Simulation summary

Calculations on the etch step Cl2(g) → Cl (on a further Si) + Cl (on its neighbour Si), with the surface's Si-Si and Si-Si and Si-H parted (the first reaction of Cl2 near the Si-Si back bond of (*Si)3SiH) on Si(111):H with one H per top Si (1.15 nm² cell) with rev-vdW-DF2//r2SCAN+rVV10 (remark: r2SCAN+rVV10 missed its lab check on barriers; another bond may react more easily) yield an intrinsic activation energy (relative to the adsorbed reactant) of 0.48 eV, a ΔETS (relative to the separated reactants) of 0.22 eV, a reverse activation barrier, Ea,rev of 1.23 eV and an overall barrier height, max(Ej − Ei) for state j after state i of 0.48 eV. Calculations on the etch step (*O)2Si(CH3)2 + HF(g) + H2O(g) → (*O)2SiF(CH3) + CH4(g) + H2O(g) (HF replacing CH3, with H2O as the proton's relay) on a-SiO₂ surface at a coverage of 4.1 Si-CH₃ nm⁻² (at the Si that starts bonded to O at 1.64, O at 1.65, C at 1.84 and C at 1.85 Å, whose 1.85 Å bond breaks, 1.45 nm² cell) with rev-vdW-DF2//r2SCAN+rVV10 (remark: r2SCAN+rVV10 missed its lab check on barriers; may include the release of crowding strain; one patch of a glass that a learned potential made; one site of one small amorphous model) yield an energy barrier from the adsorbed reactants to the transition state of 1.98 eV, a ΔETS vs. isolated reactants of 1.03 eV and an energy barrier for the back reaction from the adsorbed product complex of 3.00 eV.